DFT results

* NpPd2Ge2 [I4/mmm], (100) face, 4.1-Å-thick slab: PBEsol+SOC electron work function 4.34 eV